monoclinic HfO2 (P21/c), Ba on Hf's site next to Ca on Hf's site by DFT-r2SCAN (remark: the host may rearrange around Ba_Hf–Ca_Hf(-2)) -> metastable (-/2-) thermodynamic transition level above the valence band edge 0.52 eV, metastable (2-/3-) thermodynamic transition level above the valence band edge 1.45 eV